Crystal & Space group & Method & Remark & Result \\
\hline
RbKBaSrBr₆ & R3 & LAK & doubtful & hole eff. mass (directional harmonic avg.) 1.557 m_0 \\
lithium yttrium telluride LiYTe₂ & R3̄m & r2SCAN & - & hole eff. mass (directional harmonic avg.) 0.415 m_0 \\
YZn₂SbO₆ & R3 & r2SCAN+D3(BJ) & doubtful & hole eff. mass (directional harmonic avg.) 4.309 m_0 \\
Sr₄Br₃ClI₄ & P1 & r2SCAN+rVV10 & - & hole eff. mass (directional harmonic avg.) 1.099 m_0; polycrystalline shear modulus in the Voigt-Reuss-Hill approximation 5.67 GPa; aggregate Young's modulus Y (VRH) 14.76 GPa; highest Gamma-point phonon wavenumber of the calculated cell 175.4 1/cm; polycrystalline Poisson's ratio ν (Hill average) 0.302 \\
ScBi₂O₄Br & P4/mmm & rMS-RPBEl & - & hole eff. mass (directional harmonic avg.) 0.864 m_0 \\
YHfNO₂ & I2₁2₁2₁ & PBEsol & - & hole eff. mass (directional harmonic avg.) 0.993 m_0; polycrystalline shear modulus in the Voigt-Reuss-Hill approximation 62.51 GPa; aggregate Young's modulus Y (VRH) 169.4 GPa; polycrystalline Poisson's ratio ν (Hill average) 0.355; vL (polycrystal) 5.850 km s⁻¹ \\
beryllium silver titanium oxide BeAg₂TiO₄ & I4̄2m & r2SCAN & doubtful & hole eff. mass (directional harmonic avg.) 2.216 m_0 \\
scandium indium nitride ScInN₂ & R3m & r2SCAN & - & hole eff. mass (directional harmonic avg.) 0.915 m_0 \\
HgGaAlS₃Se & P1 & r2SCAN & - & hole eff. mass (directional harmonic avg.) 0.481 m_0 \\
CaIn2PbCl6 & R3 & HLE17 & - & hole eff. mass (directional harmonic avg.) 3.905 m_0 \\
SrBe2P2 & P-3m1 & PBEsol & - & hole eff. mass (directional harmonic avg.) 0.273 m_0; polycrystalline shear modulus in the Voigt-Reuss-Hill approximation 54.25 GPa; aggregate Young's modulus Y (VRH) 132.8 GPa; elastic stiffness c11 165.3 GPa; elastic stiffness c12 29.93 GPa \\
barium lead iodide BaPb₂I₆ & R3̄m & optB88-vdW & doubtful & hole eff. mass (directional harmonic avg.) 1.240 m_0 \\
Mg₃Zn₂STe₄ & Cm & vdW-DF3-opt1 & - & hole eff. mass (directional harmonic avg.) 0.343 m_0 \\
BaFeSO & P2₁/m & r2SCAN+rVV10 & - & hole eff. mass (directional harmonic avg.) 5.712 m_0; largest on-site spin moment 3.174 Bohr magnetons \\
LiHfPtGa & F-43m & PBEsol & - & hole eff. mass (directional harmonic avg.) 0.630 m_0; polycrystalline shear modulus in the Voigt-Reuss-Hill approximation 73.73 GPa; aggregate Young's modulus Y (VRH) 190.1 GPa; elastic stiffness c11 202.7 GPa; elastic stiffness c12 124.0 GPa \\
NaLi₄NBr₂ & R3̄m & vdW-DF-C09 & - & hole eff. mass (directional harmonic avg.) 1.074 m_0 \\